Sc3Ti3N5 [C2/m]; DFT (r2SCAN); theoretical density 4.64 g/cm3; signed distance to the hull of all other phases (positive above) 30 meV atom⁻¹; E_coh per atom 6.47 eV per atom; total DOS at the Fermi energy 0.32 per eV per atom
trigonal CaGaAlGe [P3̄m1]; DFT (r2SCAN); theoretical density 3.94 g/cm3; signed distance to the hull of all other phases (positive above) 17 meV atom⁻¹; E_coh per atom 3.61 eV per atom; total DOS at the Fermi energy 0.17 per eV per atom
trigonal ScInP₂ [P3m1]; r2SCAN+rVV10; theoretical density 4.11 g/cm3; signed distance to the hull of all other phases (positive above) 244 meV atom⁻¹; E_coh per atom 4.28 eV per atom
HoNi6Pt24Pb [Pm-3m]; DFT (r2SCAN); theoretical density 18.59 g/cm3; total DOS at the Fermi energy 0.886 per eV per atom
monoclinic MnGa₆ [P2₁/m]; DFT (r2SCAN); theoretical density 6.41 g/cm3; signed distance to the hull of all other phases (positive above) 104 meV atom⁻¹; E_coh per atom 2.89 eV per atom; total DOS at the Fermi energy 0.38 per eV per atom
orthorhombic stannous telluride [Cmcm]; r2SCAN+rVV10; theoretical density 6.46 g/cm3; signed distance to the hull of all other phases (positive above) 26 meV atom⁻¹; E_coh per atom 3.24 eV per atom [observed: SnTe (Fm-3m): density = 6.48 g/cm³, cohesive energy = 568 kJ/mol (heats of formation)]
cubic sodium ferrate(VI) [Fd3̄m]; r2SCAN+U; theoretical density 3.21 g/cm3; signed distance to the hull of all other phases (positive above) 180 meV atom⁻¹
tetragonal GaPaSe₄ [I4₁/a]; DFT (r2SCAN); theoretical density 6.93 g/cm3; E_coh per atom 4.32 eV per atom
monoclinic Na₂Bi₂HfTi₂O₁₀ [P2₁/c]; r2SCAN+rVV10; theoretical density 6.91 g/cm3; signed distance to the hull of all other phases (positive above) 33 meV atom⁻¹; E_coh per atom 5.69 eV per atom
tetragonal Sr₂₃O₂₂(O₂)₂ [P4mm]; DFT (r2SCAN); theoretical density 4.76 g/cm3; signed distance to the hull of all other phases (positive above) 41 meV atom⁻¹; E_coh per atom 5.12 eV per atom
Sr14Ni7O27 [P321]; DFT (r2SCAN); theoretical density 5.45 g/cm3; signed distance to the hull of all other phases (positive above) 17 meV atom⁻¹; E_coh per atom 5.05 eV per atom
triclinic Cs₂C₁₄As₃ [P1̄]; r2SCAN+rVV10; theoretical density 3.05 g/cm3; signed distance to the hull of all other phases (positive above) 35 meV atom⁻¹; E_coh per atom 6.37 eV per atom; total DOS at the Fermi energy 0.17 per eV per atom
rhombohedral InAlO₃ [R32]; DFT (r2SCAN); theoretical density 5.99 g/cm3; signed distance to the hull of all other phases (positive above) 106 meV atom⁻¹; E_coh per atom 5.37 eV per atom
tetragonal TaW₁₀Mo₃As [P4/nmm]; DFT (r2SCAN); theoretical density 16.50 g/cm3; signed distance to the hull of all other phases (positive above) 44 meV atom⁻¹; total DOS at the Fermi energy 0.44 per eV per atom
trigonal Sc₂Ni₃ZnSb₃ [P3m1]; r2SCAN+rVV10; theoretical density 7.11 g/cm3; E_coh per atom 4.39 eV per atom; total DOS at the Fermi energy 0.229 per eV per atom
monoclinic elemental iron [Cm]; DFT (r2SCAN); theoretical density 7.53 g/cm3; signed distance to the hull of all other phases (positive above) 103 meV atom⁻¹; E_coh per atom 4.56 eV per atom; total DOS at the Fermi energy 0.68 per eV per atom [observed: Fe (Im-3m): cohesive energy = 4.29 eV per atom (0 K); Fe (α, bcc, Im-3m): density = 7.87 g/cm³ (298 K)]